DFT results

isolated neutral In–Bi atom pair, lowest electronic state found, positive if the Bi end is positive by scalar-relativistic r²SCAN -> dipole moment (1.5 Å apart) -0.54 D, dipole moment (1.6 Å apart) -0.80 D, dipole moment (1.8 Å apart) -1.28 D, dipole moment (2 Å apart) -1.70 D, dipole moment (2.2 Å apart) -0.61 D, dipole moment (2.4 Å apart) -1.01 D
ZrO2 in the tetragonal P42/nmc phase with 6.25% gadolinium and 6.25% tantalum substitution on the cation sublattice, stress-free, one quasi-random Zr28Gd2Ta2O64 cell by r²SCAN+rVV10 (remark: this method missed its lab check) -> energy relative to the polar Pca21 phase 14.1 meV per formula unit